r2SCAN+U run on triclinic KMnCl3·2H2O in P-1 finished: hole mass m_h at 5 degrees from [1−10] = 4.2 m_0, hole mass m_h at 15 degrees from [111] = 23 m_0, hole mass m_h at 6 degrees from [01−1] = 46 m_0
r2SCAN + SOC run on monoclinic CsNa2Tl3Cl6 in C2/m finished: valence-band spin splitting = 0.00 meV, k-linear spin-splitting coefficient of the valence band = 0.00 eV Å, spin splitting of the conduction band = 0.00 meV, conduction-band spin-splitting constant α = 0.00 eV Å